Crystal & Theory & Remark & Calculated forbidden gap width of the dielectric [eV] \\
\hline
GaN with an a-B$_{0.8}$Al$_{0.2}$O$_{1.5}$ overlayer & dielectric-dependent PBE0 & a learned potential made the glass & 9.32 \\
GaN with an a-Hf$_2$P$_2$O$_9$ overlayer & dielectric-dependent PBE0 & a learned potential made the glass & 8.32 \\